Calculated properties

Cd2BiSbAs2O10 (P1) / MACE-MPA-0 (machine-learned potential) / mean atomic volume: 15.4 Å³/atom